{"formula": "clean Ru(0001) surface", "case": "P atom (bonded to 3 H, and to Ru of the surface) of intact adsorbed PH3, coverage 0.99 per nm²", "xc": "r²SCAN ΔSCF on r²SCAN+rVV10 geometries", "remark": "not checked against measurements; at best metastable, as a reacted form is lower", "XPS chemical shift of P 2p3/2 vs. P bonded to 3 H in PH₃(g) (adsorbate-free surface work function added) [eV]": -1.34, "initial-state (IS) shift of the P 2p3/2 core-electron binding energy from that of P attached to 3 H in gaseous PH₃, corrected by adding the adsorbate-free surface's work function [eV]": 1.89, "final-state (FS) term of the P 2p3/2 CLS (ref. P bound to 3 H in PH₃ gas, adsorbate-free surface WF added) [eV]": -3.23}
{"formula": "Mo(110) with one threefold-site O atom per two top-layer Mo atoms (2×1 periodicity)", "case": "P atom (bonded to 3 H, and to Mo of the surface) of intact adsorbed PH3, coverage 0.89 per nm²", "xc": "PBEsol ΔSCF on r²SCAN+rVV10 geometries", "remark": "not checked against measurements", "XPS chemical shift of P 2p3/2 vs. P bonded to 3 H in PH₃(g) (adsorbate-free surface work function added) [eV]": -1.18}
{"formula": "clean Ir(111) surface", "case": "P atom (in PH2; bonded to 2 H, and to 2 Ir of the surface) of reacted PH3 (split into PH2 (on Ir) and H (on Ir)), coverage 0.98 per nm²", "xc": "RPBE ΔSCF on r²SCAN+rVV10 geometries", "remark": "not checked against measurements; other products may be lower", "XPS chemical shift of P 2p3/2 vs. P bonded to 3 H in PH₃(g) (adsorbate-free surface work function added) [eV]": -1.72}
{"formula": "amorphous Al₂O₃ bearing 7.2 OH groups per square nanometer", "case": "P atom (in Cl2P; bonded to 2 Cl, and to O of the surface) of reacted PCl3 (split into Cl2P (on O) and HCl (with H from the slab, with no bond to the surface)), coverage 0.90 per nm²", "xc": "PBEsol ΔSCF on r²SCAN+rVV10 geometries", "remark": "not checked against measurements; one small patch, and a learned potential made the glass; the surface is metastable, as it has a lower form; other products may be lower", "P 2p3/2 core-level shift with respect to P bound to 3 Cl atoms in gaseous PCl₃ [eV]": -1.92}
{"formula": "clean Cu(111) surface", "case": "P atom (bonded to 3 H, and to Cu of the surface) of intact adsorbed PH3, coverage 1.14 per nm²", "xc": "RPBE ΔSCF on r²SCAN+rVV10 geometries", "remark": "not checked against measurements", "XPS chemical shift of P 2p3/2 vs. P bonded to 3 H in PH₃(g) (adsorbate-free surface work function added) [eV]": -1.45}
{"formula": "clean RuAl(110) slab", "case": "P atom (in HP; bonded to H, and to 2 Ru of the surface) of reacted PH3 (split into HP (on Ru) and 2 × H (on Ru)), coverage 1.00 per nm²", "xc": "PBEsol ΔSCF on r²SCAN+rVV10 geometries", "remark": "not checked against measurements; other products may be lower", "XPS chemical shift of P 2p3/2 vs. P bonded to 3 H in PH₃(g) (adsorbate-free surface work function added) [eV]": -3.07}
{"formula": "bare C54-TiSi2(001)", "case": "P atom (bonded to 3 H, and to Ti of the surface) of intact adsorbed PH3, coverage 0.64 per nm²", "xc": "r²SCAN ΔSCF on r²SCAN+rVV10 geometries", "remark": "not checked against measurements; the thin slab distorts; the surface is metastable, as it has a lower form; at best metastable, as a reacted form is lower", "XPS chemical shift of P 2p3/2 vs. P bonded to 3 H in PH₃(g) (adsorbate-free surface work function added) [eV]": -2.16, "initial-state (IS) shift of the P 2p3/2 core-electron binding energy from that of P attached to 3 H in gaseous PH₃, corrected by adding the adsorbate-free surface's work function [eV]": 0.99, "final-state (FS) term of the P 2p3/2 CLS (ref. P bound to 3 H in PH₃ gas, adsorbate-free surface WF added) [eV]": -3.15}
{"formula": "bare NiSi (010) substrate (Pnma axes, b < a, c)", "case": "P atom (bonded to 3 H, and to Ni of the surface) of intact adsorbed PH3, coverage 0.89 per nm²", "xc": "RPBE ΔSCF on r²SCAN+rVV10 geometries", "remark": "not checked against measurements; the thin slab distorts; the surface is metastable, as it has a lower form; at best metastable, as a reacted form is lower", "XPS chemical shift of P 2p3/2 vs. P bonded to 3 H in PH₃(g) (adsorbate-free surface work function added) [eV]": -1.67}
{"formula": "clean β-Si₃N₄(0001) surface", "case": "P atom (bonded to 3 H, and to Si of the surface) of intact adsorbed PH3, coverage 0.67 per nm²", "xc": "HSE06 ΔSCF on r²SCAN+rVV10 geometries", "remark": "not checked against measurements; the surface is metastable, as it has a lower form; at best metastable, as a reacted form is lower", "P 2p3/2 core-level shift with respect to P bound to 3 H atoms in gaseous PH₃ [eV]": 0.60}
{"formula": "clean, distorted cubic TaN(100) surface", "case": "P atom (bonded to 3 H, and to Ta of the surface) of intact adsorbed PH3, coverage 0.65 per nm²", "xc": "RPBE ΔSCF on r²SCAN+rVV10 geometries", "remark": "not checked against measurements; the thin slab distorts; the surface is metastable, as it has a lower form; the slab is probably too thin, so it may be 0.4 eV off", "XPS chemical shift of P 2p3/2 vs. P bonded to 3 H in PH₃(g) (adsorbate-free surface work function added) [eV]": -2.13}
{"formula": "bare Si(100) in the p(2×2) buckled-dimer reconstruction", "case": "P atom (bonded to 3 H, and to Si of the surface) of intact adsorbed PH3, coverage 0.85 per nm²", "xc": "HSE06 ΔSCF on r²SCAN+rVV10 geometries", "remark": "not checked against measurements", "P 2p3/2 core-level shift with respect to P bound to 3 H atoms in gaseous PH₃ [eV]": -0.02}
{"formula": "clean Rh(111) surface", "case": "P atom (bonded to 3 Rh of the surface) of reacted PCl3 (split into P (on Rh) and 3 × Cl (on Rh)), coverage 1.01 per nm²", "xc": "r²SCAN ΔSCF on r²SCAN+rVV10 geometries", "remark": "not checked against measurements; other products may be lower", "XPS chemical shift of P 2p3/2 vs. P bonded to 3 Cl in PCl₃(g) (adsorbate-free surface work function added) [eV]": -6.22, "initial-state (IS) shift of the P 2p3/2 core-electron binding energy from that of P attached to 3 Cl in gaseous PCl₃, corrected by adding the adsorbate-free surface's work function [eV]": -2.36, "final-state (FS) term of the P 2p3/2 CLS (ref. P bound to 3 Cl in PCl₃ gas, adsorbate-free surface WF added) [eV]": -3.86}
{"formula": "(1̄11)-oriented monoclinic ZrO₂ after surface hydroxylation (4.5 × 10¹⁴ OH/cm² in bridging sites)", "case": "P atom (in C4H10O3P; bonded to 3 O and C) of reacted BuPO3H2 (split into C4H10O3P (on Zr) and H (on O)), coverage 0.75 per nm²", "xc": "PBEsol ΔSCF on r²SCAN+rVV10 geometries", "remark": "not checked against measurements; other products may be lower", "core-level P 2p3/2 binding-energy shift (relative to P bonded to 3 O and C in gaseous BuPO3H2) [eV]": -1.47}